Computed values

When triclinic V2Te2O7F2 [P-1] is calculated with r2SCAN+U+rVV10, the root-mean-square displacement of V along one axis at 298 K is 0.094 Å, the root-mean-square displacement of Te along one axis at 298 K is 0.100 Å, the root-mean-square displacement of O along one axis at 298 K is 0.124 Å and the root-mean-square displacement of F along one axis at 298 K is 0.113 Å.
We ran DFT (r2SCAN) on CaZrN2 [R-3m] (at 300 K) and found that its phonon frequency below which 50% of the heat is carried for a grain size of 100 nm is 167 cm^-1 and its phonon frequency below which 90% of the heat is carried for a grain size of 100 nm is 336 cm^-1.
We ran DFT (r2SCAN) on cubic AgSc5S8 [F-43m] and found that its highest LO frequency of the IR-active modes is 401 cm^-1.
When electron transport in tetragonal BST50 [P4/mmm] is calculated with r2SCAN + SOC, the Seebeck coefficient α for a doping density of 1e+18/cm³ at 900 K is -761 μV K⁻¹, the Seebeck coefficient α for a doping density of 1e+19/cm³ at 900 K is -563 μV K⁻¹, the Seebeck coefficient α for a doping density of 1e+20/cm³ at 900 K is -366 μV K⁻¹ and the Seebeck coefficient α for a doping density of 1e+21/cm³ at 900 K is -176 μV K⁻¹.
When triclinic Sr5Se7 [P-1] is calculated with r2SCAN and r2SCAN+rVV10, the electronic dielectric constant is 5.20, the ionic permittivity is 6.64, the optical refractive index is 2.28, the double refraction is 0.441, the sub-bandgap reflectance is 0.152 and the αel is 52.5 Å³ per formula unit.
When electron transport in stannite copper cadmium germanium sulfide is calculated with HSE06 + SOC, the Seebeck coefficient α for a doping density of 1e+18/cm³ at 900 K is -429 μV K⁻¹, the Seebeck coefficient α for a doping density of 1e+19/cm³ at 900 K is -239 μV K⁻¹ and the Seebeck coefficient α for a doping density of 1e+20/cm³ at 900 K is -102 μV K⁻¹.
When L1₂-ordered Pt3Ag is calculated with DFT (r2SCAN) (remark: without LO-TO splitting), the ω_max(Γ) is 198 cm^-1.
We ran r2SCAN + SOC on p-type carriers in tetragonal Sr3SnTe4 [P4/mmm] (remark: The undoped crystal's own electrons and holes change the coefficient by 10 μV/K or more up to 10¹⁸ per cm³ at 900 K, and the second set's often at heavier doping and lower temperature too. Those values hang on the gap, and on giving electrons and holes the same relaxation time. r2SCAN usually makes a gap too narrow. HSE06 gives these bands a gap of 1.06 eV) and found that its Seebeck coefficient α for a doping density of 1e+18/cm³ at 900 K is 463 μV K⁻¹, its Seebeck coefficient α for a doping density of 1e+19/cm³ at 900 K is 344 μV K⁻¹, its Seebeck coefficient α for a doping density of 1e+20/cm³ at 900 K is 172 μV K⁻¹ and its Seebeck coefficient α for a doping density of 1e+21/cm³ at 900 K is 83 μV K⁻¹.
When orthorhombic Ge2S3 [Pnma] is calculated with r2SCAN+rVV10, the nearest-neighbour Ge–S distance is 2.37 Å.
We ran r2SCAN+rVV10 on monoclinic Al4(P2S6)3 [C2] (temperature: 600 K) and found that its 100 × F_cubic/F_harmonic at classical thermal displacements is 20, its percentage contribution of four-phonon processes to the scattering of heat-carrying phonons is 7 and its Wigner coherence term as a percentage of total κL is 12.
We ran HSE06 + SOC on holes in Y2Se3 [C2/m] and found that its Seebeck coefficient α for a doping density of 1e+18/cm³ at 300 K is 458 μV K⁻¹, its Seebeck coefficient α for a doping density of 1e+19/cm³ at 300 K is 269 μV K⁻¹, its Seebeck coefficient α for a doping density of 1e+20/cm³ at 300 K is 115 μV K⁻¹ and its Seebeck coefficient α for a doping density of 1e+21/cm³ at 300 K is 33 μV K⁻¹.
When electron transport in monoclinic Ir4Si5 [P2_1/m] is calculated with HSE06 + SOC, the Seebeck coefficient α for a doping density of 1e+18/cm³ at 600 K is -3 μV K⁻¹, the Seebeck coefficient α for a doping density of 1e+19/cm³ at 600 K is -3 μV K⁻¹, the Seebeck coefficient α for a doping density of 1e+20/cm³ at 600 K is -2 μV K⁻¹ and the Seebeck coefficient α for a doping density of 1e+21/cm³ at 600 K is 0 μV K⁻¹.
When orthorhombic Ca2PdO4 [Pbam] is calculated with DFT (r2SCAN), the αe is 1.82, the polaron binding energy for electrons is 111 meV, the polaron-renormalized electron effective mass is 1.9 m0, the Fröhlich coupling constant α for holes is 2.07, the binding energy E_pol of a hole polaron is 127 meV and the polaron effective mass mp* (holes) is 2.8 m0.
When WC-type niobium nitride (temperature: 600 K) is calculated with DFT (r2SCAN), the phonon frequency below which 50% of the heat is carried is 161 cm^-1 and the phonon frequency below which 90% of the heat is carried is 262 cm^-1.
When monoclinic Ag2Al2TeSe3 [C2] (temperature: 300 K) is calculated with r2SCAN+rVV10, the median mean free path of heat carriers is 6.5 nm, the median vg of heat-carrying phonons is 1.4 km/s and the median heat-carrier lifetime is 5.1 ps.
When p-type carriers in hexagonal BaZn(CO3)F2 [P6_3/m] is calculated with HSE06 + SOC (remark: The holes are so heavy that they may hop rather than move in bands, which the calculation assumes), the Seebeck coefficient α for a doping density of 1e+18/cm³ at 600 K is 858 μV K⁻¹, the Seebeck coefficient α for a doping density of 1e+19/cm³ at 600 K is 660 μV K⁻¹, the Seebeck coefficient α for a doping density of 1e+20/cm³ at 600 K is 461 μV K⁻¹ and the Seebeck coefficient α for a doping density of 1e+21/cm³ at 600 K is 259 μV K⁻¹.